Computed values

CaPd2As2 (#139), Va(Pd)^×, 25 atoms/cell; DFT (PBEsol); electronic DOS in a window of about ±0.4 eV centered on the Fermi energy 0.424 states/eV per atom
ordered Hf0.5Ti0.5N (#123), C(N) (next to 2 Hf and 4 Ti), x_C = 25%; DFT-LDA; electronic DOS in a window of about ±0.4 eV centered on the Fermi energy 0.341 states/eV per atom
AlGaPAs (#160); PET-OMat-S (machine-learned potential) (remark: doubtful: the cell and its end members may not have kept one structure); energy relative to the composition-weighted average of Al2PAs and Ga2PAs in their R3m forms 8.764 meV per atom
GeI2 (R-3m), sheet, 3 layers; rev-vdW-DF2; average nearest-neighbour interatomic distance 3.018 angstrom; z_max − z_min of the atomic positions 17.41 angstrom; average layer-to-layer distance 6.937 angstrom
Rb2SiBrI5 (#107); HSE06@PBE; calculated Eg (direct) 0.989 eV
Ga3Sc2AlN6 (P31m); HSEsol; calculated E_gap 3.8 eV
(110) zinc-blende gallium(III) antimonide surface (#216), 8.8-Å-thick slab; revPBE; calculated E_gap 0.6 eV [lab value: bulk GaSb (F-43m): band gap 0.67 eV (direct)]
(110) TiRhCoAl surface (#99), 4.2-Å-thick slab; r2SCAN meta-GGA; electronic DOS in a window of about ±0.2 eV centered on the Fermi energy 0.698 states/eV per atom